Mo (110), bare, reaction [C4H9S]* + Mo(NMe2)4 → NMe2* + [C4H9S]Mo(NMe2)3 (Mo(NMe2)4 = tetrakis(dimethylamido)molybdenum) at a full inhibitor layer of butanethiol (bound by BuSH → C4H9S* + ½ H2; 5.9 per nm²), less one molecule per cell,, 1.54 nm² cell by optB88-vdW//r2SCAN+rVV10 (remark: not checked against measurements; from a constrained structure, not a true saddle; its electronic state is in doubt) → apparent barrier (transition state vs. separated reactants) 6.01 eV, activation barrier relative to the adsorbed state 6.83 eV
the gas-phase dissociation LaMe → La + CH3 by PBE0-D3(BJ)//ωB97X-D3(BJ) (remark: not checked against measurements; an atom's spin-orbit lowering may be too small) → BDE(0 K) 2.62 eV
gas-phase dissociative electron attachment e⁻ + InCpCl2 → InCl2 + Cp⁻ by B2GP-PLYP-D3(BJ)//ωB97X-D3(BJ) (remark: not checked against measurements) → thermochemical threshold E_th(0 K) 0.47 eV
OH- and H-passivated Si(100)-2×1 (one of each per dimer, OH lining one side of the row and H the other), surface Si atom (bonded to H and 2 Si, and to C of the adsorbate; 1.4 Å below the adsorbate-free surface's top heavy atom) beside reacted butanal (inserted into a surface Si-Si bond), coverage 0.85 per nm² by r2SCAN ΔSCF on r2SCAN+rVV10 geometries (remark: other products may be lower) → BE(Si 2p3/2) relative to E_vac of the surface prior to adsorption (single-line experimental calibration) 103.92 eV, ΔBE(Si 2p3/2) vs. the substrate peak 0.35 eV, initial-state component of the Si 2p3/2 binding energy shift with respect to the substrate line -0.12 eV, Si 2p3/2 core-level shift from the substrate line (final-state part only) 0.47 eV
gallium nitride, Ti(Ga), with the pure elements as reservoirs by r2SCAN with HSE06 band edges (remark: not checked against measurements) → defect formation energy at mid-gap -2.18 eV, most stable charge state with the Fermi level at midgap 1 e
aluminum nitride (space group P63mc), ordered alloy with Sn substituting for 1 of 8 Al atoms, wurtzite structure, neutral Al7SnN8 cell of symmetry P3m1, in shear on (10-10) along [-12-10], other stresses relaxed by RPBE → Cauchy shear stress at 1.4% shear strain 0.93 GPa, Cauchy shear stress at 3.5% shear strain 2.75 GPa, Cauchy shear stress at 7% shear strain 5.96 GPa, Cauchy shear stress at 10.5% shear strain 8.99 GPa, Cauchy shear stress at 14% shear strain 11.7 GPa, Cauchy shear stress at 17.5% shear strain 13.8 GPa
a free-standing (001) film of 4 cation layers cut from monoclinic (P21/c) HfO2, bare by PBEsol on r2SCAN+rVV10 geometries (remark: not checked against measurements) → surface energy γ (mean of both faces) 1.68 J/m2, relative energy ΔE referenced to monoclinic P21/c bulk 689.4 meV per cation, abs. face-to-face vacuum-level offset 0.00 eV
diffusion of the Cu self-interstitial along the coincidence interface of Al-terminated θ-CuAl2(001) with O-terminated α-quartz SiO2(0001), matched at 3:5 surface cells, rotated by 15°, SiO2 strained by 3.5% and -0.4% by r2SCAN (remark: this method missed its lab check; an idealized interface) → energy change on moving the defect from bulk CuAl2 to the boundary (negative if energetically favourable) -1.16 eV
reaction 3 Rh(CH2CHCH2)3(g) + 4 SiH3CH3(g) → Rh3Si4(s) + 31/3 CH3CHCH2(g) + 7/2 H2(g) by ωB97M(2) with measured sublimation enthalpies and rev-vdW-DF2's formation energy of the solid (remark: the same calculation in ωB97M-V missed its lab check) → ΔH_r at 298 K -8.12 eV
bare amorphous Al2O3, reaction Al(HCOO)* + HCOOH(g) → Al(HCOO)2* + H* (on O) at a top Al atom (originally bonded to 3 O), 1.11 nm² cell by rev-vdW-DF2//r2SCAN+rVV10 (remark: not checked against measurements; one patch of a glass that a learned potential made) → ligand uptake energy (negative = exothermic) -2.57 eV
amorphous InGaZnO4 bearing 6.9 OH groups per square nanometer, C atom (in C11H24N3Zr; bonded to H, 2 C and Zr; one of 5 alike) of reacted ZrCp(NMe2)3 (turned into C11H24N3Zr (with H from the slab, on Ga and O)), coverage 0.86 per nm² by r2SCAN on r2SCAN+rVV10 geometries (remark: one small patch, and a learned potential made the glass; the surface is metastable, as it has a lower form; other products may be lower) → ground-state Bader charge of C -0.23 e, atoms-in-molecules (AIM) charge on C with the core vacancy present and its charge counted -1.29 e, ΔN_Bader of the adsorbate (core-hole state minus ground state, overestimates charge transfer) 0.12, highest minus lowest initial-state C 1s core-level shift (CLS) among like atoms 0.27 eV
N_Co defect 0.9 Å beneath the Co/Si-terminated (100) surface of CoSi, N relaxes off the site by RPBE on rescaled rev-vdW-DF2 geometries (remark: the same calculation in rev-vdW-DF2 missed its lab check on pure metals; metastable, as the impurity lies over 1 eV lower away from the site) → E_segr from a like site at 4.3 Å depth to this site (negative if exothermic) -0.99 eV